formula, symmetry, method, volume per atom [Å3/atom]
BaAgGaF₆, P312, r²SCAN, 16.9